{"compound": "surface reaction NH3* + Cl* → NH2* + HCl* on the Si-terminated (112) surface of tetragonal MoSi2", "method": "rev-vdW-DF2", "remark": "this method missed its lab check; a lower minimum lies just before the saddle", "ΔE‡ from the separately adsorbed reactants [eV]": 1.20}
{"compound": "near-interface N dangling bond back-bonded to two Al and one Ga for Si3N4 on polar Al0.25Ga0.75N faces", "system": "in Al0.25Ga0.75N, 1.0 Å from interface 2 (Si3N4 on N-face Al0.25Ga0.75N(000-1)), E_F at the Al0.25Ga0.75N VBM, referenced to molecular H2", "method": "HISS", "remark": "one site in one model; not checked against measurements", "formation energy in charge state 0, referenced to the H-passivated site [eV]": 2.60, "formation energy in charge state -1, referenced to the H-passivated site [eV]": 4.50}
{"compound": "loss of one F atom from adsorbed CF2C(O)O to the Ru(0001) surface, leaving CFC(O)O* and F*", "method": "optB88-vdW//rev-vdW-DF2", "remark": "not checked against measurements", "reaction energy for separately adsorbed reactants and products [eV]": -0.25}
{"compound": "Mn(EtCp)2 adsorbed on α-cristobalite SiO2(101) with 4.9 single silanols per nm²", "system": "0.61 intact molecules per nm²", "method": "HSE06-D3//r2SCAN+rVV10", "remark": "the same calculation in r2SCAN+rVV10 missed its lab check", "binding energy to the surface (negative if bound) [eV]": -1.15}
{"compound": "Ir(111), with a quarter layer of O in fcc hollows (2×2)", "system": "C atom (bonded to H and 2 C, and to O of the surface) of intact adsorbed benzene, coverage 0.98 per nm²", "method": "RPBE ΔSCF on r2SCAN+rVV10 geometries", "remark": "its lab check passed, but had no case like this; a bond of the surface opens", "E_B(C 1s) (E_F = 0, calibrated to one experimental line) [eV]": 285.42}
{"compound": "the gas-phase ion-pair formation e⁻ + SiF3(NMe2) → SiF2(NMe2)⁺ + F⁻ + e⁻", "method": "CCSD(T)//ωB97X-D3(BJ)", "remark": "not checked against measurements", "thermodynamic threshold (T = 0 K) [eV]": 10.75}
{"compound": "a-InGaZnO4 functionalized with OH at 6.9 groups/nm²", "system": "O atom (bonded to H and C; donating an H bond to O) of intact adsorbed acetic acid, at a coverage of 0.86/nm²", "method": "PBEsol ΔSCF on r2SCAN+rVV10 geometries", "remark": "not checked against measurements; one small patch, and a learned potential made the glass; the surface is metastable, as it has a lower form", "ΔBE(O 1s) vs. O bonded to H and C in AcOH(g) [eV]": -1.95}
{"compound": "Mo(110)-(2×1)-O (θ = 1/2, 3-fold hollow sites)", "system": "reacted Mo(CO)6 (split into C5MoO5 (on Mo and O) and CO (on Mo)), at a coverage of 0.89/nm²", "method": "r2SCAN on r2SCAN+rVV10 geometries", "remark": "other products may be lower", "work function of the adsorbate-covered surface [eV]": 5.19}